## MoSi₂ (space group I4/mmm), (001) cleavage with Pd replacing Mo atoms at the fracture plane, C11b structure, 2.44 Pd per nm² or 1 per 4 primitive cells of the plane, neutral cell, cut between atomic planes 1.33 Å apart, with Si outermost on both sides
DFT (r2SCAN) results
remark: not checked against measurements; may depend on the slab's thickness
change in relaxed work of separation per Pd atom (bulk-to-surface segregation energy, negative if embrittling): -2.00 eV
relative change in relaxed cleavage energy compared with the pristine crystal: -15.9 %
relaxed work of separation W_sep (both surfaces combined): 4.14 J/m²